DFT (r2SCAN) predicts that Mg6AgGa (I4/mmm) has an interband ε2 at 0.5 eV of 106, an interband ε2 at 0.75 eV of 95, an interband ε2 at 1 eV of 50, an interband ε2 at 1.25 eV of 34, an interband ε2 at 1.5 eV of 41 and an interband ε2 at 2 eV of 14. DFT (r2SCAN) gives BaPt2Sn2 (P4/nmm) an interband ε2 at 0.5 eV of 47, an interband ε2 at 0.75 eV of 49, an interband ε2 at 1 eV of 39, an interband ε2 at 1.25 eV of 24, an interband ε2 at 1.5 eV of 22 and an interband ε2 at 2 eV of 13. r2SCAN+rVV10 predicts that Tl3InSn3S8 (R-3m) has an interband ε2 at 0.5 eV of 6.9, an interband ε2 at 0.75 eV of 1.8, an interband ε2 at 1 eV of 1.5, an interband ε2 at 1.25 eV of 2.0, an interband ε2 at 1.5 eV of 3.3 and an interband ε2 at 2 eV of 5.5. DFT (r2SCAN) gives LiPdPt6 (Fm-3m) an interband ε2 at 3 eV of 10 and an interband ε2 at 5 eV of 4.7.